First-principles data

1. tetragonal Pb2ZrO2Se2 (I4/mmm, no. 139), +1% uniaxial deformation along [110]: PBEsol hole eff. mass (directional harmonic avg.) 0.263 m₀, strain energy per atom 1.285 meV per atom, uniaxial stress (tension positive) 2.050 GPa